{"compound": "yttrium scandium aluminum nitride YSc2AlN4", "space_group": "Cm, monoclinic", "method": "PET-OMAD-S (machine-learned potential)", "modulus of rigidity (Hill average) [GPa]": 126.3, "VRH-averaged elastic modulus E [GPa]": 306.0, "Hill-averaged Poisson ratio": 0.212, "longitudinal acoustic velocity (polycrystalline average) [km s⁻¹]": 8.486, "polycrystalline transverse sound velocity [km s⁻¹]": 5.133, "Debye temperature ΘD from the average sound velocity [K]": 751.9}
{"compound": "L12-ordered NiPt3", "system": "neutral Ni-site vacancy (VNi), 32-atom cell, Pt-rich", "method": "GGA-PBEsol", "remark": "doubtful", "E_form [eV]": 0.83}